Calculated properties

Crystal  Space group  Functional  Formation enthalpy [eV per atom]
CuSbTe  Pmn2_1, orthorhombic  N12  0.01